formula, symmetry, functional, cell volume per atom [Å3/atom]
Li4HfGeN4, P21/m, r²SCAN, 10.0